First-principles data

intermediate in the aqueous cleavage of the Ga-P bond of Ga(OH)2(H2O)-PH2 (a cluster model of GaP) by acid hydrolysis with H3O⁺, 3 further explicit waters, etchant at 1 mol/L, hydrolysis; at this point: with the bond whole and no new group other than water on the metal
functional: B3LYP-D4/C-PCM
d(Ga–P) for the bond to the leaving group: 2.413 Å

the gas-phase dissociative ionization e⁻ + SnCl3(OH) → SnCl2(OH) + Cl⁺ + 2 e⁻
functional: r2SCAN-D4//ωB97X-D3(BJ)
remark: not checked against measurements
thermodynamic energy threshold E_thr at 0 K: 16.53 eV

bare W(110), methoxo(methyl)bis(methylcyclopentadienyl)hafnium adsorbed on a full inhibitor layer of butanethiol (bound by BuSH → C4H9* + S* + ½ H2; 2.7 per nm²), less one molecule per cell,, 1.48 nm² cell
functional: transition-state theory on optB88-vdW//r2SCAN+rVV10
remark: not checked against measurements; with estimated vibrations
Arrhenius Ea for molecular desorption at 250 °C: 1.15 eV
base-10 logarithm of the rate constant for desorption of the intact molecule in s⁻¹ at 150 °C: 5.0
base-10 logarithm of the rate constant for desorption of the intact molecule in s⁻¹ at 250 °C: 7.7
base-10 logarithm of the rate constant for desorption of the intact molecule in s⁻¹ at 350 °C: 9.4

an adlayer of atomic Si on Si-terminated hexagonal MoSi2(10-11), 1.07 nm² cell
functional: RPBE//rev-vdW-DF2
remark: not checked against measurements; lies above a mixture of thinner and denser layers in rev-vdW-DF2
average formation energy per adsorbate with respect to SiH₄ and H₂ gases, 13.1 adsorbates/nm²: 0.10 eV

wurtzite GaN (space group P63mc), Ge on N's site, net spin 1 μB at charge 0 and 0 μB at charge -1
functional: HSE06
remark: such energies were too low in their lab check
vertical luminescence energy for conduction-band electron capture, initial defect charge 0: 0.81 eV
vertical excitation energy from the defect level to the CBM, initial charge state -1: 1.88 eV
vertical photoluminescence energy for hole capture at charge -1: 1.33 eV
vertical photoionisation energy for hole release from charge state 0: 2.41 eV

a-InGaO (In:Ga = 3:1), O atom (neighbours In at 2.07 Å (which has 5 O), In at 2.09 Å (6 O), In at 2.14 Å (5 O); 3.36 Å from the defect) at an O vacancy (charge +1; the missing O was bonded to 1 In and 2 Ga; nearest metals Ga at 1.7 Å, In at 2.1 Å, Ga at 2.1 Å, Ga at 3.2 Å and In at 3.2 Å)
functional: HSE06 on r2SCAN geometries
remark: not checked against measurements; a learned potential made the glass; this form is never the stable one in HSE06
Fermi contact coupling A_iso of ¹⁷O: -49.2 MHz
smallest-magnitude principal value of the ¹⁷O hyperfine tensor: -38.1 MHz
¹⁷O hyperfine tensor eigenvalue of second-largest magnitude: -38.5 MHz
principal ¹⁷O hyperfine coupling constant of largest magnitude: -71.0 MHz

NH2 adsorbed on Mo(110) precovered with 1.1 PhEt per nm², 1.75 nm² cell, PhEt: ethylbenzene
functional: r2SCAN+rVV10//rev-vdW-DF2
remark: the same calculation in rev-vdW-DF2 missed its lab check on clean surfaces
formation energy w.r.t. NH₃(g) + H₂(g): -1.26 eV

interstitial O in amorphous In-Ga-Zn oxide (In:Ga:Zn = 2:1:1), at a site where it rests at charge 0 as a peroxide ion, with O bonded to In at 2.19 Å, In at 2.19 Å, and O bonded to Zn at 1.94 Å, Zn at 2.04 Å
functional: HSE06 (relaxed in HSE06)
remark: a learned potential made the glass; not checked against measurements, and a related check on crystals missed; the RPA puts such levels lower in energy; one site in one model
(0/2−) thermodynamic transition level below the conduction band edge: 0.96 eV